$\mathrm{Ir_{Hf}}$ in m-hafnium(IV) oxide (net spin 0 μB at charge +1 and 1 μB at charge 0) was studied in DFT-r2SCAN (remark: the spin is unsure), where its offset ΔQ of the potential energy curve minima for charge states +1 and 0 equals 3.53 amu^½ Å and its largest atomic displacement between the +1 and 0 charge states equals 0.35 Å.